First-principles data

Q: What does r2SCAN meta-GGA give for ordered Cs0.5Rb0.5O4Br0.5Cl0.5 (R3m)?
A: The strong-absorption edge at α = 10 × 10⁴ cm⁻¹ is 5.706 eV, the reflectance R at λ = 589 nm is 5.963 %, the n(589 nm) is 1.646, the Im(ñ) at 589 nm is 0.000, the n(193 nm) is 1.602 and the Im(ñ) at 193 nm is 0.631.

Q: What does HISS give for ScInTe2 (R-3m)?
A: The frequency of the lowest Γ-point optical mode (negative values denote imaginary frequencies) is 46.90 cm^-1.

Q: What does DFT (PBEsol) give for Y5BSe4 (I4/m) (remark: without LO-TO splitting)?
A: The ω_max(Γ) is 447 cm^-1.

Task: estimate the MACE-MPA-0 (machine-learned potential) result for Ca2CPNIBr (Pm) (remark: without LO-TO splitting).
Answer: ω_max(Γ) 1946 cm^-1

Q: What does DFT (PBEsol) give for Ru3Ni2Al5 (P2/m) ((001) in-plane biaxial strain of +1.5%)?
A: The DOS within ~0.2 eV of E_F is 0.249 states/eV per atom, the total energy per atom referenced to zero strain is 6.054 meV atom⁻¹ and the mean in-plane stress σ_∥ (positive = tensile) is 5.256 GPa.

Q: What does AM05 give for CoNi7 (Fm-3m) ((001) in-plane biaxial strain of -1.5%)?
A: The DOS within ~0.2 eV of E_F is 1.548 states/eV per atom, the near-E_F spin polarization is -79.78 % and the maximum site-projected spin moment is 1.613 μ_B.

Task: estimate the DFT (PBEsol) result for Cd2MnReO6 (Fm-3m) (remark: doubtful).
Answer: formation enthalpy -1.21 eV atom⁻¹

Q: What does r2SCAN meta-GGA give for Ga2Si2O7 (C2/m)?
A: The mean atomic volume is 10.4 Å³ per atom.